According to ωB97M-V//ωB97X-D3(BJ), gaseous IrOCl (name: chlorooxoiridium) has a Ir 6s share of the orbital emptied by vertical ionization of 44 %, a Ir 5d share of the orbital emptied by vertical ionization of 39 %, a O 2p share of the orbital emptied by vertical ionization of 15 % and a root-mean-square radius of the orbital emptied by vertical ionization of 1.4 Å.

According to ωB97M-V//ωB97X-D3(BJ), gaseous Ir(C4H6) (name: (butadiene)iridium) has a Ir 6s share of the orbital emptied by vertical ionization of 47 %, a C 2p share of the orbital emptied by vertical ionization of 24 %, a Ir 5d share of the orbital emptied by vertical ionization of 22 %, a share of the orbital emptied by vertical ionization that lies outside the free atoms' occupied shells of 6 % and a root-mean-square radius of the orbital emptied by vertical ionization of 1.9 Å.